Simulation summary

Within RPBE, Ti substituting for Si at the coincidence interface of C54 TiSi2(001) with Ru(0001) (one antisite atom per 0.79 nm², matched at 1:3 surface cells, rotated by 29.9°, Ru strained by 2% and 1.4%, with a the shortest axis and c the longest) (remark: the same calculation in r2SCAN missed its lab check; an idealized interface, with no sites tried inside the Ru; the conductor would break within itself first) is found to have a Rice-Wang change in the work of separation per antisite atom (negative if embrittling) (antisite atom on the Ru fracture surface) of -0.19 eV.

Within RPBE, Sc substituting for Al at the coincidence interface of Al3Sc(111) with N-terminated wurtzite AlN(000-1) (antisite coverage of 1 per 1.16 nm², lattice matching 4:13 (surface cells), θ = 13.9°, ε(AlN) = 3.2%, 3.2%) (remark: the same calculation in r2SCAN missed its lab check; an idealized interface, with no sites tried inside the AlN; the conductor would break within itself first; the fracture surfaces are metastable; includes a transfer of charge that parted faces wouldn't have) is found to have a Rice-Wang change in the work of separation per antisite atom (negative if embrittling) (antisite atom on the AlN fracture surface) of -3.99 eV.